First-principles data

HfO2(001) (monoclinic, fluorinated, bridging F: 7.6 nm⁻²), surface Hf atom (bonded to 5 O and 2 F, and to F of the adsorbate; 1.3 Å below the adsorbate-free surface's top heavy atom) beside reacted NF3 (split into NO (with O from the slab, with no bond to the surface) and 3 × F (on Hf)), coverage 0.95 × 10¹⁴ cm⁻² by r2SCAN ΔSCF on r2SCAN+rVV10 geometries (remark: its lab check passed, but had no case like this; one of several forms of this termination; the surface is metastable, as it has a lower form; other products may be lower; less sure for a transition metal in a compound) -> ΔE_B(Hf 4f7/2) relative to the substrate line 0.48 eV, initial-state contribution to the Hf 4f7/2 core-level shift relative to the substrate peak 0.22 eV, final-state (screening) contribution to the Hf 4f7/2 binding energy shift from the substrate line 0.26 eV